When a (100)-oriented cubic V₆MnGa surface (Pm3̄) (outermost layer V, subsurface V₂Mn) is calculated with r2SCAN, the E_vac − E_F is 3.82 eV.
When the (0001) surface of Eu3As2S8 (R-3c) (ending in As over 3 S) is calculated with r2SCAN+rVV10, the E_vac − E_F is 5.29 eV.
We ran r2SCAN on a (101)-oriented tetragonal Sc₄Mg₃Ni surface (P4/mmm) (outermost layer Sc, subsurface Sc) and found that its E_vac − E_F is 3.30 eV.
We ran r2SCAN on a (110)-oriented tetragonal RuSn₂ surface (I4/mcm) (outermost layer a half layer of Sn, subsurface Sn) and found that its E_vac − E_F is 4.40 eV.